Calculated properties

Task: estimate the PBEsol ΔSCF on r2SCAN+rVV10 geometries result for a surface Mg atom (bonded to 5 O, and to N of the adsorbate; 0.1 Å above the adsorbate-free surface's top heavy atom) beside intact adsorbed HNMe2 on pristine MgO (100) facet (at a coverage of 0.71/nm²) (remark: its calibration, in a metal, may not carry over).
Answer: Mg 2p3/2 core ionization energy (relative to the vacuum level of the surface with no adsorbate, calibrated using one experimental peak) 53.37 eV